K<sub>3</sub>NaAg<sub>2</sub>P<sub>2</sub> (Pm) by r²SCAN+rVV10 -> field gradient Vzz (Na) -0.63 ×10²¹ V/m², field gradient's asymmetry (Na) 0.69, quadrupole coupling size (Na) 1.58 MHz, highest NQR line (Na) 0.850 MHz, field gradient Vzz (Ag) -22.6 ×10²¹ V/m², field gradient's asymmetry (Ag) 0.25
ScAgIn<sub>2</sub> (P4/mmm) by r²SCAN -> reflectance (450 nm) 50 %, reflectance (550 nm) 57 %, reflectance (633 nm) 57 %, reflectance (650 nm) 57 %
Rb<sub>2</sub>Tl<sub>2</sub>CdF<sub>6</sub> (C2/m) by r²SCAN -> mean electron mass 0.55 m_e
ZrTaMnFe (F-43m) by r²SCAN -> electrons per atom (filled shells, Fe 3d) 6.9, band centre from the Fermi level (filled shells, Fe 3d) -1.92 eV
SrMnP2O7 (P21/c) by r²SCAN+U -> electron density of states mass 0.57 m_e, effective density of conduction states at 300 K 1.1e+19 per cm³, distance to the next conduction band of its spin 0.45 eV, hole density of states mass 27 m_e, effective density of valence states at 300 K 3.5e+21 per cm³, distance to the next valence band of its spin 0.00 eV
C4H4AgF4N2NbO (Cmce) by r²SCAN+rVV10 shifted to the HSE06 gap -> onset of direct absorption at 1 per μm 3.92 eV, calculated onset above band gap 1.15 eV, onset of direct absorption at 10 per μm 4.73 eV, direct absorption at 589 nm 0.00 per μm, efficiency of an ideal solar cell 0.5 μm thick by direct absorption 2.7 %
Gd<sub>2</sub>InGe<sub>2</sub> (P4/mbm) by r²SCAN -> largest spin moment within a sphere 7.12 μB, best other order less best altermagnet -24 meV per magnetic atom
Ca<sub>3</sub>Ir<sub>4</sub>Si<sub>4</sub> (I-43m) by r²SCAN -> electrons per atom (filled shells, Ir 5d) 8.3, band centre from the Fermi level (filled shells, Ir 5d) -3.31 eV, electrons per atom (filled shells, Si 3p) 3.1, band centre from the Fermi level (filled shells, Si 3p) -3.68 eV
Tl2PbOsO6 (R-3) by r²SCAN+SOC -> valence spin splitting 0.00 meV, valence spin splitting coefficient α 0.00 eV Å, conduction split off energy 0.37 eV, conduction spin splitting 0.00 meV, conduction spin splitting coefficient α 0.00 eV Å
Ag2Cu2O3 (I41/amd) by r²SCAN -> energy above hull 8 meV/atom, cohesive energy 3.66 eV/atom, density 7.03 g/cm³
Mn<sub>8</sub>Ru (I4/mmm) by r²SCAN -> site moments (Ru) -0.06 μB
RuRhZnSb (F-43m) by r²SCAN -> nearest neighbours (Rh–Zn) 2.69 Å, nearest neighbours (Ru–Sb) 2.69 Å, nearest neighbours (Ru–Zn) 2.69 Å
BiCl<sub>3</sub> (P-31m) by r²SCAN+rVV10 -> field gradient Vzz (Bi) 4.76 ×10²¹ V/m², field gradient's asymmetry (Bi) 0.00, quadrupole coupling size (Bi) 48.5 MHz, highest NQR line (Bi) 8.09 MHz, field gradient Vzz (Cl) -10.4 ×10²¹ V/m², field gradient's asymmetry (Cl) 0.17
Sr2Pt4Si2As (I-4m2) by r²SCAN -> energy of formation -0.97 eV/atom
HfZnGaAl (Pmmm) by r²SCAN -> bulk modulus 118 GPa
TlFeF<sub>6</sub> (P-31c) by r²SCAN+U -> sizes of spin moments (with spin-orbit coupling, Fe) 4.09 μB
Cs<sub>3</sub>Li<sub>2</sub>ScBr<sub>8</sub> (P-3m1) by r²SCAN -> r2SCAN gap without the coupling 2.55 eV
Cu<sub>4</sub>Zn<sub>4</sub>Ga (I4/mmm) by r²SCAN -> electrons per atom (filled shells, Cu 3d) 9.8, band centre from the Fermi level (filled shells, Cu 3d) -3.41 eV, electrons per atom (filled shells, Zn 3d) 10, band centre from the Fermi level (filled shells, Zn 3d) -8.02 eV, electrons per atom (filled shells, Ga 4s) 1.5, band centre from the Fermi level (filled shells, Ga 4s) -7.17 eV
LiAgPd<sub>2</sub>F<sub>8</sub> (Cmmm) by r²SCAN -> energy above hull 46 meV/atom, cohesive energy 3.35 eV/atom, density 5.05 g/cm³
Ag2TeO4 (C2/c) by HSE -> calculated band gap 1.25 eV
Sc<sub>2</sub>Ir<sub>3</sub>Ga<sub>5</sub> (Cmc2<sub>1</sub>), Ir-193 Mossbauer data by r²SCAN -> mean isomer shift against Ir metal 0.92 mm/s
BaCa<sub>4</sub>Cu<sub>2</sub>N<sub>4</sub> (P4/ncc) by r²SCAN -> electron mass (in the ab plane) 0.81 m_e, electron mass (along c) 0.82 m_e
TiRhIrGe (I-4m2) by r²SCAN -> permittivity at 633 nm (ε1) 17, permittivity at 633 nm (ε2) 25
MgPdPt (Pm) by r²SCAN -> energy of formation -0.62 eV/atom